| Compound | Space group | Case | Theory | IP [eV] |
|---|---|---|---|---|
| MgS2Zn | P-4m2 | (112) surface plane | r²SCAN | 6.5 |
| MgAl2SiN4 | Pmn21 | (110) surface | r²SCAN | 5.1 |
| LiCaSb | Pnma | (210) surface | r²SCAN | 4.3 |
| In3Na3O8Pd | R-3m | (0001) surface plane | r²SCAN | 2.8 |
| B3Ca4LiN6 | Im-3m | (100) surface plane | r²SCAN | 2.4 |
| KNbS2 | P63/mmc | (0001) surface | r²SCAN+rVV10 | 2.1 |
| F4MnSn | P-1 | (001) surface plane | r²SCAN+U | 5.8 |
| calcite-type ScBO3 | R-3c | (10-14) surface | r²SCAN | 7.1 |